Calculated properties

* orthorhombic Mg$_{5}$Sb (100) surface (Cmmm, orthorhombic), 4.4 Å thick layer: PBEsol+D3(BJ) workfunction 3.93 eV